Calculated properties

AgBiCrMoO$_8$ (I$\bar{4}$, no. 82) by DFT-r2SCAN (remark: doubtful: it includes the strain energy of another functional's geometry) => ΔH$_{mix}$ relative to AgBiCr$_2$O$_8$ (I$\bar{4}$) and AgBiMo$_2$O$_8$ (I$\bar{4}$) -2.902 meV per atom